Compound & Space group & System & Method & Remark & Result \\
\hline
Ca$_{2}$Al$_{2}$Te$_{2}$S$_{3}$ & P$\bar{3}$m1, #164 & - & DFT-HSE06 & - & computed band-gap energy 3.11 eV \\
Ca5Ge3O & I4/mcm & - & DFT-r2SCAN & - & density ρ 3.28 g/cc; E$_{hull}$ (compound itself excluded from the hull) 99 meV/atom; E$_{coh}$ 3.97 eV atom⁻¹; total density of states (TDOS) at E$_{F}$ 0.10 per eV per atom \\
Ca$_{2}$Ag$_{3}$Zn & Cm, #8 & V$_{\mathrm{Ca}}$[0] defect & DFT-r2SCAN & - & net moment change per monovacancy (ΔM$_{vac}$) 0.00 μB \\
full-Heusler Fe$_{2}$TaAl & Fm$\bar{3}$m, #225 & - & DFT-r2SCAN & - & net magnetic moment μ 0.00 μB/atom \\
ScNbC$_{2}$ & R$\bar{3}$m, #166 & - & DFT-r2SCAN & - & net magnetic moment μ 0.00 μB/atom \\
Ta$_{5}$Si$_{3}$B & P6$_{3}$/mcm, #193 & (11$\bar{2}$2)-oriented surface & DFT-r2SCAN & - & surface energy γ 2.50 J/m^2 \\
ordered Hg$_{0.75}$Cd$_{0.25}$Te & P$\bar{4}$3m, #215 & (110)-oriented surface & DFT-r2SCAN & - & surface energy γ 0.18 J/m^2 \\
ordered Hf$_{2.5}$Zr$_{0.5}$C$_{2}$ & C2/m, #12 & - & DFT-r2SCAN & - & atomic volume 15.0 Å^3/atom \\
Sr7Nb6O21 & R-3 & interstitial B & DFT-r2SCAN & - & binding energy of an extra boron atom to the host lattice -1.19 eV; ΔV on adding one B atom 5.6 Å^3; net spin moment change of the simulation cell after inserting one boron atom 0.00 μB \\
Rb$_{2}$ZnSnSe$_{4}$ & I$\bar{4}$, #82 & - & DFT-r2SCAN & - & net magnetic moment μ 0.00 μB/atom \\
YTa$_{63}$N$_{64}$ & Fm$\bar{3}$m, #225 & - & DFT-PBEsol & - & atomic volume 10.6 Å^3/atom \\
ordered Mg$_{0.75}$Cd$_{0.25}$S & Cmmm, #65 & - & DFT-HSE06 & - & bulk modulus K at the HSE06 level 80 GPa; G$_{HSE06}$ 49 GPa; Young's modulus E from the HSE06 hybrid functional 123 GPa \\
Cu2MgSiTe4(001) surface & I-42m & - & r2SCAN+rVV10 & - & EA (semi-local DFT) 3.69 eV; ionisation potential from a semi-local functional 4.71 eV \\
Y$_{5}$HfN$_{6}$ & C2/m, #12 & - & DFT-r2SCAN & - & atomic volume 14.0 Å^3/atom \\
Bi$_{3}$ScO$_{6}$ & Cc, #9 & non-spin-polarized & DFT-r2SCAN & - & atomic volume 16.2 Å^3/atom \\
ordered Hf$_{0.5}$Zr$_{0.5}$O$_{2}$ & P2$_{1}$/c, #14 & Zr$_{\mathrm{Hf}}$ defect & r2SCAN, against HSE06's band edges & - & E$_{C}$ − E$_{D}$ 4.98 eV; acceptor level position above E$_{v}$ 4.95 eV; deepest defect level measured from the nearest band edge 0.42 eV \\
Bi$_{4}$As$_{2}$S$_{3}$ & R$\bar{3}$m, #166 & V$_{\mathrm{Bi}}$[0] defect, bismuth chemical potential at its upper limit & r2SCAN+rVV10 & - & E$_{form}$ -0.19 eV \\
CuZn$_{2}$GaS$_{4}$ & Cm, #8 & - & derived from HSE06, and from the study of doping limits (r2SCAN, against HSE06's band edges) & - & energy span from the hole-doping limit to the electron-doping limit 1.05 eV \\
HfTa5C6 & C2/m & (131) surface & DFT-r2SCAN & - & E$_{vac}$ − E$_{F}$ 3.41 eV \\
VFe$_{4}$ & Fmmm, #69 & (115)-oriented surface & DFT-r2SCAN & - & E$_{vac}$ − E$_{F}$ 4.83 eV \\
CsGaBi & P4/nmm, #129 & - & r2SCAN+rVV10 & - & atomic volume 37.6 Å^3/atom \\
Sr2ScSbO6 & P21/c & neutral Sb vacancy & r2SCAN+rVV10 & - & net moment change per monovacancy (ΔM$_{vac}$) 1 μB \\
orthorhombic ZnSnN$_{2}$ & Pna2$_{1}$, #33 & - & DFT-r2SCAN & - & net magnetic moment μ 0.00 μB/atom \\
Cs$_{2}$AgTaSe$_{4}$ & Fddd, #70 & - & DFT-r2SCAN & - & atomic volume 36.3 Å^3/atom \\
Sr$_{2}$AlSbO$_{6}$ & Fm$\bar{3}$m, #225 & (100)-oriented surface & DFT-r2SCAN & - & surface energy γ 1.41 J/m^2 \\
CaPd5 & P6/mmm & - & DFT-r2SCAN & - & G-modulus 53 GPa; Young modulus 139 GPa \\
Y2PdZn16 & R3m & - & DFT-r2SCAN & - & G-modulus 51 GPa; Young modulus 130 GPa \\
Rb$_{2}$HgSe$_{2}$ & Pbam, #55 & (021)-oriented surface & band alignment in G0W0 (on r2SCAN's bands) & about 0.8 eV less on a face of like energy & IP (G0W0, most stable surface) 5.79 eV; electron affinity χ at the G_0W_0 level 2.18 eV \\
RuSi15B8P8 & C2 & (22-3) surface & DFT-r2SCAN & may be polar & surface energy γ 1.60 J/m^2 \\
Zr$_{3}$WN$_{6}$ & Iba2, #45 & - & DFT-r2SCAN & - & formation energy -1.40 eV atom⁻¹ \\
Gd$_{8}$MnAl$_{7}$O$_{24}$ & P$\bar{1}$, #2 & - & DFT-HSE06 & the magnetic order is undecided & net magnetic moment μ 0.60 μB/atom \\
Ra$_{2}$NiScPO$_{3}$ & P4/nmm, #129 & - & DFT-r2SCAN & - & density ρ 7.23 g/cc; E$_{hull}$ (compound itself excluded from the hull) 7 meV/atom; E$_{coh}$ 5.41 eV atom⁻¹; total density of states (TDOS) at E$_{F}$ 0.19 per eV per atom \\